[LDA] RbKC2O2 in Cmcm: calculated bandgap = 1.9 eV
[r2SCAN+D3(BJ)] YSnSe2O in Cmme, Zr substituting for Y, 1 in 6 (remark: doubtful: it includes the strain energy of another functional's geometry): substitution energy E_sub = 0.1 eV
[r2SCAN+D3(BJ)-ATM] Y2PdGa7 in P4mm: DOS near E_F (about ±0.4 eV) = 0.270 states/eV per atom
[HSE06] Ti4Cu3Al in P4mm, neutral v_{Ti} (site 4 of 4), 32-atom supercell, referenced to the pure elements (remark: doubtful: it includes the strain energy of another functional's geometry): formation enthalpy = 2.8 eV